Calculated properties

Task: estimate the GGA-PBE result for rubidium graphite (RbC₈) (P6/mmm).
Answer: min. optical phonon freq. at Γ (imag. as negative) 50.48 cm-1

Q: What does PBE+D3(BJ) give for a (010) surface slab of Ga₂AlNP₂ (≈7-Å-thick layer with the outermost P substituted by Sb, indices in the ordered crystal's lattice basis)?
A: The ionization potential is 5.12 eV.

Task: estimate the GGA-PBEsol result for a Ga_Si center (3-fold site) in carborundum (SiC) (C2/m) (substituted fraction x = 1/36).
Answer: computed HOMO-LUMO energy gap ΔEHL 0.000 eV

Q: What does PET-OMAD-S (machine-learned potential) give for Li4Cu3AgS4 (I-42m)?
A: The VRH shear modulus G is 30.65 GPa, the Young's modulus (Voigt–Reuss–Hill average) is 80.17 GPa, the highest zone-center phonon frequency of the computed cell is 443.8 cm-1 and the enthalpy of mixing ΔH_mix from the P42/mmc end members LiCuS and LiAgS is 2.772 meV per atom.

Task: estimate the r²SCAN result for the (110) face of zinc blende aluminum monophosphide (F-43m) (t_film = 11.7 Å).
Answer: E_vac − E_CBM 4.39 eV

Task: estimate the GGA-PBE result for the (11-20) face of GaAlN₂ (gallium aluminum nitride) (P3m1) (t_film = 9.5 Å).
Answer: E_vac − E_CBM 3.58 eV

Task: estimate the GGA-PBEsol result for a Va_N[0] center (next to 6 Ta) in Ta₂Nb₃N₅ (tantalum niobium nitride) (P-6m2) (supercell size: 40 atoms).
Answer: average outward movement of the atoms coordinating the defect site 0.009 Å and maximum host-atom displacement Δr_max 0.019 Å

Q: What does PBE+D3(BJ) give for an isolated sheet of 3R-niobium(IV) sulfide (3-layer slab)?
A: The cleavage energy is 0.58 J/m^2.